r²SCAN gives Ga2Co6Zr3 (space group Im-3m) a states at the Fermi level per eV per atom of its element (Zr 4d) of 0.78, a states at the Fermi level per eV per atom of its element (Co 3d) of 0.95, a states at the Fermi level per eV per atom of its element (Ga 4s) of 0.011 and a states at the Fermi level per eV per atom of its element (Ga 4p) of 0.45.
r²SCAN predicts that Ga4Ca3Ge2 (space group C2/m) has a states at the Fermi level per eV per atom of its element (Ca 3d) of 0.29, a states at the Fermi level per eV per atom of its element (Ga 4s) of 0.019, a states at the Fermi level per eV per atom of its element (Ga 4p) of 0.21, a states at the Fermi level per eV per atom of its element (Ge 4s) of 0.010 and a states at the Fermi level per eV per atom of its element (Ge 4p) of 0.12.
r2SCAN+rVV10 predicts that Bi2NiLa6 (space group P-62m) has a states at the Fermi level per eV per atom of its element (La 5d) of 0.86, a states at the Fermi level per eV per atom of its element (La 4f) of 0.085, a states at the Fermi level per eV per atom of its element (Ni 3d) of 0.26, a states at the Fermi level per eV per atom of its element (Bi 6s) of 0.014 and a states at the Fermi level per eV per atom of its element (Bi 6p) of 0.11.
r²SCAN predicts that TiPtCuIn (space group F-43m) has a states at the Fermi level per eV per atom of its element (Ti 3d) of 0.96, a states at the Fermi level per eV per atom of its element (Pt 5d) of 0.17, a states at the Fermi level per eV per atom of its element (Cu 3d) of 0.14, a states at the Fermi level per eV per atom of its element (In 5s) of 0.009 and a states at the Fermi level per eV per atom of its element (In 5p) of 0.19.